DFT results

formula  theory  remark  ΔG of adsorption at 200 °C and a pressure of 10 Pa, harmonic adsorbate model [eV]  ΔG of adsorption at 300 °C and a pressure of 10 Pa, harmonic adsorbate model [eV]  ΔG of adsorption at 400 °C and a pressure of 10 Pa, harmonic adsorbate model [eV]
SiF(CH3)3 on the (110) surface of molybdenum  rev-vdW-DF2  this method missed its lab check on binding energies  0.62  0.85  1.08
Al(CH3)2Cl on the (111) surface of rhodium  r2SCAN+rVV10//rev-vdW-DF2  the same calculation in rev-vdW-DF2 missed its lab check on binding energies; some starts fell apart, so it may be short-lived; the slab's lower magnetic state isn't used  -1.06  -0.78  -0.51
AlHCl2 on the (0001) surface of ruthenium  rev-vdW-DF2  this method missed its lab check on binding energies  -1.66  -1.41  -1.16
surface-bound SiI3CH3 on silicon-terminated C54-TiSi2(111)  optB88-vdW//rev-vdW-DF2  the same calculation in rev-vdW-DF2 missed its lab check on binding energies  0.58  0.85  1.11
MoCl3 adsorbed on the Si-terminated (112) surface of tetragonal MoSi2  r2SCAN+rVV10//rev-vdW-DF2  the same calculation in rev-vdW-DF2 missed its lab check on binding energies; some starts fell apart, so it may be short-lived  -3.34  -3.06  -2.77
Ni/Si-terminated NiSi(111) with adsorbed Ni(CO)4  r2SCAN+rVV10//rev-vdW-DF2  the same calculation in rev-vdW-DF2 missed its lab check on binding energies; some starts fell apart, so it may be short-lived  -0.06  0.23  0.52
IrF3 adsorbed on Ir(111)  rev-vdW-DF2  this method missed its lab check on binding energies  -2.80  -2.51  -2.22